Simulation summary

| crystal | case | theory | remark | coating-induced spin moment change of the ferromagnetic slab [μB per molecule] |
|---|---|---|---|---|
| bare Co(0001) | ordered monolayer of the carboxylic acid C11H5F17O2 (R-COOH → RCOO* + ½ H2, R = 1H,1H,2H,2H-perfluorodecyl), 3.17 molecules per nm², 1 per cell | optB88-vdW on rev-vdW-DF2 geometries | not checked against measurements; uncertain by about 0.2 μB | -0.1 |